compound	space group	case	method	result
scheelite scandium vanadate	-	biaxially strained by -0.75% in the (001) plane	vdW-DF2	strain energy per atom 1.123 meV per atom; mean biaxial stress (tension positive) -2.158 GPa
FeCu3	P4/mmm	-	LDA (VWN)	net spin moment 0.00 μ_B/atom